Q: What does optB88-vdW//r2SCAN+rVV10 give for an inhibitor layer of butyltrihydroxysilane (bound by Si(nBu)(OH)3 + NH2* → SiC4H11O3* + NH3) on a-Si3N4 with an areal density of 4.3 per nm² for NH2 and 4.3 per nm² for NH (simulation cell cross-section 1.16 nm²) (remark: r2SCAN+rVV10 missed its lab check on layers' densities and losses; one patch of a glass that a learned potential made; the slab has a lower form)?
A: The number of molecules per unit area at saturation (until sites run out or further molecules gain over 0.5 eV less than the first) is 3.4 molecules per nm².

Q: What does r2SCAN+rVV10 give for the reaction [C2H3O2]* + Hf(OtBu)4 → OtBu* + [C2H3O2]Hf(OtBu)3 (Hf(OtBu)4 = tetrakis(tert-butoxo)hafnium) at a full inhibitor layer of acetic acid (bound by AcOH + OH* → C2H3O2* + H2O; 3.4 per nm²) on non-crystalline SiO2 with 4.1 surface OH groups per square nanometer (simulation cell cross-section 1.45 nm²) (remark: not checked against measurements; an unconfirmed saddle; one patch of a glass that a learned potential made; the slab has a lower form)?
A: The TS energy relative to separated reactants is -0.10 eV and the reaction barrier from the adsorbed state is 1.13 eV.

Q: What does harmonic transition-state theory on rev-vdW-DF2 give for the reaction cyclo[CH(SiCl3)CHCHCHCH]* → cyclo[CH(SiCl2)CHCHCHCH]* + Cl* on Si-terminated TiSi(210) (axes b < c < a) (remark: this method missed its lab check on barriers)?
A: The log10 k_fwd (s⁻¹) at 200 °C is 5.3, the log10 k_fwd (s⁻¹) at 300 °C is 6.3, the log10 k_fwd (s⁻¹) at 400 °C is 7.1, the log₁₀(k_−1/s⁻¹), reverse step, per site with θ = 1 for each reacting adsorbate, T = 300 °C is -8.1 and the log10 γ at 300 °C, γ = reaction probability per gas-surface collision is -2.6.

Task: estimate the r2SCAN result for an H atom (of a hydroxyl; nearest O at 0.998 and 1.64 Å; its O has Zn at 2.09 Å (which has 4 O), In at 2.19 Å (6 O), In at 2.20 Å (6 O)) at interstitial H (charge +1; as a hydroxyl; nearest metals In at 2.6 Å, Zn at 2.7 Å, In at 2.7 Å, In at 2.7 Å and In at 2.8 Å) in amorphous In-Ga-Zn oxide (In:Ga:Zn = 2:1:2) (remark: such values missed their lab check, which had only other elements; a learned potential made the glass).
Answer: ²H C_Q 0.193 MHz and η (EFG) 0.07

Q: What does r2SCAN+rVV10 give for a free-standing (111) film of 4 cation layers cut from polar orthorhombic (Pca21) HfO2 (polar axis c, bare) (remark: not checked against measurements)?
A: The ECoN in cation layer 1 (numbered from the positive face of the polarization) is 5.6, the ECoN in cation layer 2 (numbered from the positive face of the polarization) is 6.7, the ECoN in cation layer 3 (numbered from the positive face of the polarization) is 6.7 and the ECoN in cation layer 4 (numbered from the positive face of the polarization) is 5.7.

Task: estimate the binary-encounter-Bethe (BEB) theory on Hartree-Fock orbitals with an ωB97M-V threshold result for gaseous RuBr2(CO)4 (name: dibromotetracarbonylruthenium) (remark: not checked against measurements; Hartree-Fock's electronic state may differ from DFT's).
Answer: ionization rate constant K_iz for Maxwellian electrons at T_e = 2 eV 6.9e-16 m³/s, ionization rate constant K_iz for Maxwellian electrons at T_e = 3 eV 5.1e-15 m³/s, ionization rate constant K_iz for Maxwellian electrons at T_e = 5 eV 3e-14 m³/s and ionization rate constant K_iz for Maxwellian electrons at T_e = 10 eV 1.5e-13 m³/s

Task: estimate the r2SCAN ΔSCF result for the Zn_Sn-H_i complex in rutile O2Sn (charge -1, atom: Zn with 6 O at 1.97 to 2.35 Å, part of the defect) (remark: such values missed their lab check, which had only other elements).
Answer: Zn 2p binding energy minus that of zinc substituting for tin in charge state -2 0.72 eV, initial-state Zn 2p binding-energy shift with respect to the Zn_Sn defect with charge -2 0.76 eV and core-hole screening contribution to the Zn 2p binding-energy shift with respect to substitutional Zn_Sn with charge -2 -0.04 eV

Task: estimate the r2SCAN+rVV10 result for the nitrogen vacancy near the interface between hexagonal BN and monolayer WSe2 (1.9 Å into the h-BN from interface 1, total charge +2, reaction: H in the N vacancy → the vacancy + H on a nearby anion) (remark: one path at one site in one model; not checked against measurements).
Answer: forward activation energy 1.53 eV, reverse barrier 1.25 eV and reaction energy, ΔE 0.27 eV

Task: estimate the r2SCAN-D4//ωB97X-D3(BJ) result for the gas-phase dissociative electron attachment e⁻ + ZrMeF2 → ZrMeF⁻ + F (remark: not checked against measurements).
Answer: 0 K thermochemical limit for the reaction 6.18 eV

Task: estimate the HSE06 ΔSCF on r2SCAN+rVV10 geometries result for a Cl atom (bonded to Si, and to Al of the surface) of intact adsorbed SiCl4 on clean (0001) face of Al2O3 in the alpha phase (surface coverage 0.73 nm⁻²) (remark: not checked against measurements; at best metastable, as a reacted form is lower).
Answer: Cl 2p3/2 CLS vs. Si-bonded Cl in gas-phase SiCl4 0.07 eV

Task: estimate the r2SCAN+rVV10 result for Ca-Si co-doped wurtzite Al0.67Sc0.33N with 4.17% Ca and 4.17% Si on the cation sites (zero stress, single Al28Sc16Si2Ca2N48 SQS, lowest-energy unconstrained switching path found, 48 f.u. reversed).
Answer: V_TS per cation 23.81 Å3, axial ratio c/a of the saddle-point configuration 1.539 and calculated band gap (at the transition state) 3.00 eV

Task: estimate the r2SCAN result for In at the fcc Cu Σ5 (210)[001] symmetric tilt GB (solute replacing Cu at 1.7 Å from the GB plane, coverage of 1 atom per 0.86 nm²) (remark: this method missed its lab check).
Answer: energy of the segregated solute minus that of the solute on a substitutional site in bulk Cu -0.56 eV

Q: What does dielectric-dependent r2SCAN hybrid on r2SCAN geometries give for the Frank partial of interstitial type in Ge in Fd-3m (Burgers vector 1/3⟨111⟩, line along ⟨110⟩, fault plane (111), core structure: 5/7 ring, with every atom fourfold, dipole array with cores 20 Å apart) (remark: the same calculation in HSE06 missed its lab check; the cell has little or no gap, so it may not be converged; an electronic state is unsure)?
A: The energy of the highest occupied state above the bulk valence band maximum, for a bulk band gap of 0.59 eV is 0.08 eV and the lowest unoccupied level relative to the bulk VBM (bulk band gap 0.59 eV) is 0.18 eV.

Task: estimate the DD-PBE0 result for the H2 interstitial in amorphous InGaZnO4 with a low mass density of 5.24 g cm⁻³ (averaged over sites adjacent to voids, E_F at the CBM, relative to H2 gas) (remark: a learned potential made the glass; not checked against measurements).
Answer: formation energy E_f of the intact H2 molecule with charge 0 -0.03 eV

Task: estimate the r2SCAN+rVV10 result for polar orthorhombic (Pca21) Hf0.5Zr0.5O2 with Ca on 6.25% of the cation sites and compensating vacancies on 3.12% of the O sites (0 GPa, one Hf15Zr15Ca2O62 quasirandom supercell, spatially uniform +P to −P switching, cross-plane oxygen motion through Pbcm).
Answer: average anion displacement relative to the cations 0.703 Å and mean effective charge of an anion over its switching displacement -1.99 e

Task: estimate the harmonic transition-state theory on rev-vdW-DF2 result for the reaction RuH(PF3)* → RuH* + PF3* on Ru(0001) (remark: this method missed its lab check on barriers; the barrier may be far too high, as the path may not begin at the reactant's lowest pose; the path may not begin at the reactant's pose; the saddle is mainly another motion than the bond's breaking).
Answer: log₁₀(k_−1/s⁻¹), reverse step, per site with θ = 1 for each reacting adsorbate, T = 300 °C 8.1

Q: What does r2SCAN with semicore states give for an O atom (bonded to 1 In, 1 Ga and 1 Zn at 1.86 to 2.23 Å) in non-crystalline In–Ga–Zn oxide with [In]:[Ga]:[Zn] = 1:1:2 (sample 1, generated by quenching, no defect introduced) (remark: such values missed their lab check; a learned potential made the glass)?
A: The ¹⁷O quadrupole coupling constant (C_Q) is 4.96 MHz.

Q: What does ωB97M-V//ωB97X-D3(BJ) give for gaseous NiCl2(cod)⁻ (anion of: dichloro(1,5-cyclooctadiene)nickel)?
A: The multiplicity of the electronic ground state is 2.

Q: What does r2SCAN+rVV10 give for the band of the rock of CH3 bonded to Si (mixed with the antisymmetric Si-C stretch of CH3 bonded to Si; the 2nd highest in wavenumber of 3 such; 2 modes per cell) at the reacting site after the step Si-H* + SiMe3(NMe2) → Si-SiMe3* + HNMe2 on H-terminated Si(111) (one H per surface Si atom) (supercell cross-section 1.2 nm²) (remark: not checked against measurements; this method's intensities are noisy on Si and Ge, and weak ones by twofold or more; the product may have lower forms)?
A: The I_IR per cell (E ⊥ surface) is 0.1 km/mol.

Q: What does r2SCAN give for a Zn atom (bonded to 4 O; 2.42 Å from the defect) at interstitial H (charge +1; as a hydroxyl; nearest metals Zn at 2.3 Å, Zn at 2.4 Å, Zn at 2.4 Å, In at 2.5 Å and Zn at 2.6 Å) in non-crystalline In–Ga–Zn oxide with [In]:[Ga]:[Zn] = 1:1:4 (remark: such values missed their lab check; a learned potential made the glass; includes a lasting rearrangement of the glass)?
A: The C_Q (e²qQ/h) of ⁶⁷Zn is 11.1 MHz and the η (EFG) is 0.51.

Q: What does LAK on r2SCAN geometries give for SnO2 (P42/mnm) with As on 6.25% of the Sn sites (1.7×10²¹ cm⁻³) (periodic array of neutral dopants, at the undoped r2SCAN lattice, no spin-orbit coupling) (remark: the same calculation in HSE06 missed its lab check)?
A: The calculated band gap change of the undoped host at the same electron concentration in a jellium background is -0.004 eV, the increase in the absorption threshold energy on adding the same number of electrons to the undoped host in jellium is 1.777 eV, the electron optical effective mass (undoped host, same electron concentration, jellium background) is 0.453 m_e and the unscreened ω_p of the jellium-compensated pristine host at equal electron concentration is 2.29 eV.

Task: estimate the r2SCAN+rVV10 result for a freestanding (011)-oriented Hf0.5Zr0.5O2 thin film 8 cation layers thick, cut from the ferroelectric orthorhombic Pca2_1 phase (polar along c, Hf and Zr ordered in alternate layers, after adsorption of 3 HCl on each face of the 37 Å² cell) (remark: not checked against measurements; it may have no barrier to the lower form; only metastable).
Answer: ECoN in cation layer 1 (numbered from the positive face of the polarization) 6.0, ECoN in cation layer 2 (numbered from the positive face of the polarization) 6.9, ECoN in cation layer 3 (numbered from the positive face of the polarization) 6.4, ECoN in cation layer 4 (numbered from the positive face of the polarization) 6.5, ECoN in cation layer 5 (numbered from the positive face of the polarization) 6.4 and ECoN in cation layer 6 (numbered from the positive face of the polarization) 6.5

Q: What does r2SCAN give for near-interface regular oxygen atom, a-Al2O3 on a-InGaZn4O7 (0.7 Å into the amorphous Al2O3 from interface 1, total charge +1, reaction: O-H → H on another O, sought towards the channel's middle) (remark: one path at one site in one model; only H's modes are counted; not checked against measurements)?
A: The ΔZPE of the forward barrier for H is -0.120 eV, the ZPE correction to E_a,fwd with D in place of H is -0.085 eV, the ZPE correction to the reverse activation energy (H) is -0.135 eV, the ΔZPE of the reverse barrier with deuterium is -0.096 eV, the zero-point energy of the products minus that of the reactants, with hydrogen is 0.015 eV and the zero-point energy contribution to ΔE of reaction, with deuterium is 0.011 eV.

Task: estimate the r2SCAN+rVV10//rev-vdW-DF2 result for the reaction Ru(Cp)* + H* → Ru* + CpH* on Ru/Si-terminated CsCl-type RuSi(110) (remark: this method puts whole depositions too far uphill).
Answer: reaction energy with each species adsorbed separately 1.29 eV

Task: estimate the HSE06 band edges on the r2SCAN+rVV10 line-up result for a short-circuited W(110)/wurtzite Al0.67Sc0.33N(0001)/W(110) capacitor (bcc tungsten constrained to the film's in-plane cell, ordered alloy 8 cationic layers thick with minority cations along zigzag chains, one domain, sharp interfaces) (remark: this method missed its lab check).
Answer: n-type Schottky barrier with polarisation pointing away from the interface 1.32 eV, n-type Schottky barrier with polarisation pointing towards the interface 1.84 eV, hole Schottky barrier height with polarization pointing away from the interface 2.94 eV and hole SBH at the interface on the head side of the polarization vector 2.42 eV

Task: estimate the LAK on r2SCAN geometries result for an O atom (bonded to 4 In; to 3 In and 1 Zn without the defect; 3.71 Å from the defect) at an O vacancy holding one H (charge +1; as H on metal; the missing O was bonded to 2 In and 2 Ga; nearest metals Ga at 1.8 Å, Ga at 2.1 Å, In at 2.5 Å, In at 2.5 Å and Zn at 3.2 Å) in non-crystalline In–Ga–Zn oxide with [In]:[Ga]:[Zn] = 4:2:3 (remark: such values missed their lab check; a learned potential made the glass).
Answer: ¹⁷O quadrupole coupling constant (C_Q) -2.28 MHz

Task: estimate the ωB97M-V//ωB97X-D3(BJ) result for the gas-phase dissociation Zn(OSiMe3)2⁺ → Zn(OSiMe3)⁺ (rearranged) + OSiMe3 (remark: not checked against measurements).
Answer: fragmentation energy at 0 K 1.46 eV

Q: What does HISS give for H_i near the a-Al2O3/a-SiO2 interface (distance to interface 1 = 5.1 Å, in a-SiO2, CN(O) = 1 at q = +1, CN(Si) = 1 at q = -1) (remark: one site in one model; its depth differs with its charge; the same calculation in HSE06 missed its lab check)?
A: The ε(+1/-1) − E_VBM, a-Al2O3 is 4.46 eV.

Task: estimate the r2SCAN-D4//ωB97X-D3(BJ) result for the gas-phase dissociative ionization e⁻ + SbH2(OiPr) → SbH2 + OiPr⁺ (rearranged) + 2 e⁻ (remark: not checked against measurements).
Answer: 0 K thermochemical limit for the reaction 8.24 eV

Q: What does rev-vdW-DF2 give for cyclo[CH(SiCl2)CHCHCHCH] adsorbed on Ni/Si-terminated NiSi(010) (axes b < a < c) (remark: this method missed its lab check)?
A: The E_f (vs. HCl(g), SiH4(g), CH4(g), H2(g)) is 1.49 eV.

Q: What does r2SCAN give for the point defect W_Sr in cubic O3SrTi in Pm-3m, cubic?
A: The nearest-neighbour distance d_NN of W (neighbour: O), charge +4 is 1.74 Å, the W dopant offset from the lattice site at q = +4 is 0.73 Å, the nearest-neighbour distance d_NN of W (neighbour: O), charge +3 is 1.75 Å, the W dopant offset from the lattice site at q = +3 is 0.67 Å, the nearest-neighbour distance d_NN of W (neighbour: O), charge +2 is 1.99 Å and the W dopant offset from the lattice site at q = +2 is 0.95 Å.

Task: estimate the RPBE ΔSCF on r2SCAN+rVV10 geometries result for a surface Al atom (bonded to 6 Ni and 4 Al, and to W of the adsorbate; 0.1 Å above the adsorbate-free surface's top heavy atom) beside reacted W(CO)6 (split into C5O5W (on Al and Ni) and CO (on Ni)) on bare NiAl(110) (coverage 1.08 per nm²) (remark: its lab check passed, but had no case like this; its calibration, in a metal, may not carry over; other products may be lower).
Answer: Al 2p3/2 XPS peak position on a Fermi-referenced binding-energy scale calibrated with one measured line 72.45 eV